rev-vdW-DF2 predicts that SiH<sub>2</sub>Cl<sub>2</sub>* on Ni/Si-terminated NiSi(111) with 1.9 EtCp/nm² (periodic surface cell of 1.54 square nanometres) (remark: an adsorbed state may be short-lived) has a Cl–Si bond distance in the adsorbate of 2.06 Å and a Si–H bond distance in the adsorbate of 1.48 Å.